First-principles data

[HSE06 on r2SCAN geometries] a-In–Ga–Zn–O with cation ratio In:Ga:Zn = 2:1:2, Zn atom (bonded to 4 O; 2.69 Å from the defect) at interstitial H (charge -1; as a hydroxyl; nearest metals Zn at 2.4 Å, In at 2.5 Å, Zn at 2.7 Å, In at 2.9 Å and In at 3.0 Å) (remark: such values missed their lab check; a learned potential made the glass; it may ionize in a larger cell; metals trap two of the electrons, and in HSE06 such forms are almost never as stable as charge +1): quadrupole coupling C_Q of ⁶⁷Zn = -20.6 MHz
[HSE06 on r2SCAN geometries] gallium zinc oxide (amorphous, 2 Ga per 1 Zn), Zn atom (bonded to 4 O; 3.34 Å from the defect) at interstitial H (charge +1; as a hydroxyl; nearest metals Ga at 2.4 Å, Zn at 2.5 Å, Ga at 2.5 Å, Ga at 2.6 Å and Zn at 3.3 Å) (remark: such values missed their lab check; a learned potential made the glass; the sign means little, as η is near 1): quadrupole coupling C_Q of ⁶⁷Zn = -19.8 MHz
[LAK on r2SCAN geometries] amorphous InGaZnO4 quenched at 3 K/ps, Zn atom (bonded to 5 O at 1.97 to 2.21 Å), sample 6, generated by quenching, no defect introduced (remark: such values missed their lab check; a learned potential made the glass): quadrupole coupling C_Q of ⁶⁷Zn = 12.4 MHz
[LAK on r2SCAN geometries] a-In–Ga–Zn–O with cation ratio In:Ga:Zn = 3:1:1, Zn atom (bonded to 4 O at 1.89 to 2.05 Å), sample 5, generated by quenching, no defect introduced (remark: such values missed their lab check; a learned potential made the glass): quadrupole coupling C_Q of ⁶⁷Zn = 22.7 MHz
[LAK on r2SCAN geometries] a-In–Ga–Zn–O with cation ratio In:Ga:Zn = 2:1:3, Zn atom (bonded to 4 O; 1.74 Å from the defect) at an O vacancy with two H 3.6 and 3.9 Å away (charge +2; as one H on metal and a hydroxyl; the missing O was bonded to 1 In and 3 Zn; the metals nearest to the vacant site are Zn at 1.7 Å, Zn at 2.2 Å, Zn at 2.2 Å, In at 2.5 Å and Zn at 3.0 Å) (remark: such values missed their lab check; a learned potential made the glass): quadrupole coupling C_Q of ⁶⁷Zn = 20.5 MHz
[LAK on r2SCAN geometries] amorphous Ga-Zn oxide (Ga:Zn = 1:5), Zn atom (bonded to 4 O; 2.80 Å from the defect) at interstitial H (charge -1; as H on metal; nearest metals Zn at 1.6 Å, Zn at 1.7 Å, Zn at 2.8 Å, Zn at 3.1 Å and Zn at 3.2 Å) (remark: such values missed their lab check; a learned potential made the glass; usually not the lowest form at this charge; includes a lasting rearrangement of the glass): quadrupole coupling C_Q of ⁶⁷Zn = 27.7 MHz
[HSE06 on r2SCAN geometries] indium zinc oxide (amorphous, 1 In per 5 Zn), Zn atom (bonded to 4 O; 3.37 Å from the defect) at an O vacancy holding one H (charge -1; as H on metal; the missing O was bonded to 2 In and 2 Zn; nearest metals Zn at 1.8 Å, Zn at 2.0 Å, In at 2.3 Å, In at 2.7 Å and Zn at 3.4 Å) (remark: such values missed their lab check; a learned potential made the glass; it may ionize in a larger cell; metals trap two of the electrons, and in HSE06 such forms are almost never as stable as charge +1): quadrupole coupling C_Q of ⁶⁷Zn = 14.4 MHz
[LAK on r2SCAN geometries] indium zinc oxide (amorphous, 1 In per 2 Zn), Zn atom (bonded to 4 O; 3.99 Å from the defect) at an O vacancy holding one H (charge +1; as H on metal; the missing O was bonded to 2 In and 1 Zn; nearest metals Zn at 1.8 Å, In at 2.0 Å, In at 2.3 Å, In at 3.2 Å and Zn at 3.5 Å) (remark: such values missed their lab check; a learned potential made the glass): quadrupole coupling C_Q of ⁶⁷Zn = -23.2 MHz
[LAK on r2SCAN geometries] indium zinc oxide (amorphous, 1 In per 3 Zn), Zn atom (bonded to 4 O; 2.67 Å from the defect) at interstitial H (charge -1; as a hydroxyl; nearest metals Zn at 2.5 Å, Zn at 2.6 Å, Zn at 2.7 Å, Zn at 2.7 Å and In at 2.9 Å) (remark: such values missed their lab check; a learned potential made the glass; it may ionize in a larger cell; metals trap two of the electrons, and in HSE06 such forms are almost never as stable as charge +1; includes a lasting rearrangement of the glass): quadrupole coupling C_Q of ⁶⁷Zn = 11.2 MHz
[LAK on r2SCAN geometries] amorphous Ga-Zn oxide (Ga:Zn = 1:1), Zn atom (bonded to 4 O at 1.90 to 2.10 Å), defect-free, quenched sample 8 (remark: such values missed their lab check; a learned potential made the glass): quadrupole coupling C_Q of ⁶⁷Zn = 23.3 MHz
[LAK on r2SCAN geometries] amorphous In-Ga-Zn oxide (In:Ga:Zn = 5:1:6), Zn atom (bonded to 4 O; 3.55 Å from the defect) at interstitial H (charge -1; as H on metal; nearest metals Zn at 1.7 Å, In at 1.9 Å, Zn at 2.2 Å, Zn at 3.3 Å and In at 3.5 Å) (remark: such values missed their lab check; a learned potential made the glass; usually not the lowest form at this charge): quadrupole coupling C_Q of ⁶⁷Zn = -19.0 MHz
[r2SCAN with semicore states] a-In–Ga–Zn–O with cation ratio In:Ga:Zn = 1:4:1, Zn atom (bonded to 3 O at 1.91 to 1.93 Å), sample 4, generated by quenching, no defect introduced (remark: such values missed their lab check; a learned potential made the glass): quadrupole coupling C_Q of ⁶⁷Zn = 50.5 MHz
[HSE06 on r2SCAN geometries] amorphous In-Ga-Zn oxide (In:Ga:Zn = 5:1:3), Zn atom (bonded to 4 O; 3.04 Å from the defect) at interstitial H (charge +1; as a hydroxyl; nearest metals Zn at 2.3 Å, Zn at 2.4 Å, Zn at 2.6 Å, In at 2.8 Å and Zn at 3.0 Å) (remark: such values missed their lab check; a learned potential made the glass; the sign means little, as η is near 1): quadrupole coupling C_Q of ⁶⁷Zn = -14.0 MHz
[HSE06 on r2SCAN geometries] gallium zinc oxide (amorphous, 1 Ga per 2 Zn), Zn atom (bonded to 4 O; 2.59 Å from the defect) at interstitial H (charge -1; as a hydroxyl; nearest metals Ga at 2.5 Å, Zn at 2.6 Å, Ga at 2.7 Å, Zn at 2.7 Å and Zn at 2.7 Å) (remark: such values missed their lab check; a learned potential made the glass; metals trap two of the electrons, and in HSE06 such forms are almost never as stable as charge +1): quadrupole coupling C_Q of ⁶⁷Zn = -18.4 MHz
[LAK on r2SCAN geometries] a-In–Ga–Zn–O with cation ratio In:Ga:Zn = 1:1:4, Zn atom (bonded to 5 O; 3.60 Å from the defect) at interstitial H (charge -1; as H on metal; nearest metals Zn at 1.6 Å, Ga at 2.2 Å, Ga at 2.6 Å, Ga at 3.0 Å and Zn at 3.1 Å) (remark: such values missed their lab check; a learned potential made the glass; usually not the lowest form at this charge; includes a lasting rearrangement of the glass): quadrupole coupling C_Q of ⁶⁷Zn = 18.2 MHz
[r2SCAN] indium zinc oxide (amorphous, 5 In per 1 Zn), Zn atom (neighbours O at 1.95, 2.00 and 2.07 Å; H at 1.65 Å; nearest metal In at 3.10 Å; 1.65 Å from the defect) at an O vacancy holding two H (charge 0; as two H on metals; the missing O was bonded to 2 In and 1 Zn; nearest metals Zn at 2.0 Å, In at 2.2 Å, In at 2.5 Å, Zn at 2.7 Å and In at 3.5 Å) (remark: such values missed their lab check; a learned potential made the glass; includes a lasting rearrangement of the glass): quadrupole coupling C_Q of ⁶⁷Zn = 12.8 MHz, field-gradient asymmetry η = 0.39